trigonal NaLiMnTe2 (space group #156) | HSE06 with independent particles | HSE06 high-frequency dielectric constant in the independent-particle approximation 5.43 | α at 248 nm based on the HSE06 electronic structure 70.11 per μm
tetragonal Pb2FeOsO6 (space group #107) | HSE06 with independent particles | HSE06 high-frequency dielectric constant in the independent-particle approximation 6.34 | α at 193 nm based on the HSE06 electronic structure 80.69 per μm